{"formula": "BN", "sg": "P63/mmc", "case": "started as NiAs type", "xc": "DFT-r2SCAN", "remark": "doubtful: it includes the strain energy of another functional's geometry", "energy relative to the Fmm2 phase [meV atom⁻¹]": 1967}
{"formula": "MgZnO2 (magnesium zinc oxide)", "sg": "No. 166", "xc": "LDA+U", "remark": "doubtful: it includes the strain energy of another functional's geometry", "energy relative to the Fmm2 phase [meV atom⁻¹]": -37.37}